crystal  system  method  remark  segregation energy from the ninth to the third atomic layer (under a dimer row), negative if favourable [eV]
Cl-terminated Si(001)-(2×1)  neutral S atom on Si's site, 2.36 nm² surface cell  HSE06-D3(BJ)//r2SCAN+rVV10  r2SCAN+rVV10 missed its lab check; includes a rearrangement of the surface  -0.43
clean Ge(001)-2×1  neutral Sn atom on Ge's site, 1.28 nm² cell  r2SCAN+rVV10  this method missed its lab check; includes a rearrangement of the surface  -0.13
clean Si(001)-2×1, with its top layer of Sb  neutral Sn atom on Si's site, 2.36 nm² cell  r2SCAN+rVV10  this method missed its lab check; includes a rearrangement of the surface  0.16
bare germanium (001) wafer surface, 2×1 reconstructed  neutral In atom on Ge's site, 1.28 nm² surface cell  RPBE//r2SCAN+rVV10  r2SCAN+rVV10 missed its lab check; includes a rearrangement of the surface  -0.32
clean Si(001)-(2×1) with its surface layer replaced by Sb  neutral Al atom on Si's site, 2.36 nm² surface cell  rev-vdW-DF2//r2SCAN+rVV10  r2SCAN+rVV10 missed its lab check; includes a rearrangement of the surface; its electronic state is in doubt  0.10